With r2SCAN, we obtain for Li7N2At in R3m an average Li Bader charge of 0.86 e, an average N Bader charge of -2.49 e and an average At Bader charge of -1.01 e.
With r2SCAN, we obtain for Gd2NF3 in Ibam an average Gd Bader charge of 2.11 e, an average N Bader charge of -1.75 e and an average F Bader charge of -0.82 e.
With r2SCAN, we obtain for Y3Ga in Immm an average Ga Bader charge of -2.17 e.
With r²SCAN+rVV10, we obtain for C18H18FNO in P-1 an average C Bader charge of 0.11 e, an average H Bader charge of 0.06 e, an average O Bader charge of -1.12 e, an average N Bader charge of -1.21 e and an average F Bader charge of -0.70 e.
Calculations on CuFeCrTe4 in P4122 with r2SCAN yield an average Cu Bader charge of 0.22 e, an average Fe Bader charge of 0.61 e, an average Cr Bader charge of 0.99 e and an average Te Bader charge of -0.46 e.
Calculations on BaCdGe in P63/mmc with r2SCAN yield an average Ba Bader charge of 1.29 e, an average Cd Bader charge of -0.13 e and an average Ge Bader charge of -1.16 e.
With r2SCAN, we obtain for La2Ni4RhSb3 in P-4m2 an average La Bader charge of 1.55 e, an average Ni Bader charge of -0.34 e, an average Rh Bader charge of -0.63 e and an average Sb Bader charge of -0.37 e.
Calculations on Ba8CoTi3Si8O32 in P4 with r²SCAN+U yield an average Ba Bader charge of 1.67 e, an average Co Bader charge of 1.84 e, an average Ti Bader charge of 2.33 e, an average Si Bader charge of 3.31 e and an average O Bader charge of -1.52 e.
Calculations on YSc3Se6 in P21/m with r2SCAN yield an average Y Bader charge of 1.96 e, an average Sc Bader charge of 1.81 e and an average Se Bader charge of -1.23 e.
With r2SCAN, we obtain for Mn2Pd2Au in C2/m an average Mn Bader charge of 0.85 e, an average Pd Bader charge of -0.51 e and an average Au Bader charge of -0.70 e.
With r²SCAN+rVV10, we obtain for K3OCl in Pnma an average K Bader charge of 0.79 e, an average O Bader charge of -1.52 e and an average Cl Bader charge of -0.86 e.
Calculations on K3La3PaS8 in R-3m with r²SCAN+rVV10 yield an average K Bader charge of 0.82 e, an average La Bader charge of 1.93 e, an average Pa Bader charge of 2.23 e and an average S Bader charge of -1.31 e.
With r²SCAN+rVV10, we obtain for C3H11IN2 in P21/c an average C Bader charge of 0.22 e, an average H Bader charge of 0.21 e, an average N Bader charge of -1.15 e and an average I Bader charge of -0.71 e.
With r²SCAN+rVV10, we obtain for Mn2PtS6 in C2/m an average Mn Bader charge of 1.35 e, an average Pt Bader charge of 0.54 e and an average S Bader charge of -0.54 e.
Calculations on C16H22N2O20P4Zn3 in P-1 with r²SCAN+rVV10 yield an average N Bader charge of -1.36 e, an average H Bader charge of 0.35 e, an average Zn Bader charge of 1.43 e, an average C Bader charge of 0.27 e, an average P Bader charge of 3.61 e and an average O Bader charge of -1.39 e.
With r2SCAN, we obtain for BeSiAsP in I212121 an average Be Bader charge of 1.59 e, an average Si Bader charge of 1.79 e, an average As Bader charge of -1.52 e and an average P Bader charge of -1.85 e.